CsBe4P3 [P4/mmm] | PBEsol | directionally averaged hole effective mass (harmonic mean): 0.293 m_0 | isotropic shear modulus μ (Hill approximation): 44.31 GPa | Young's modulus (Voigt–Reuss–Hill average): 105.4 GPa | elastic stiffness c11: 153.9 GPa | elastic stiffness c12: 8.86 GPa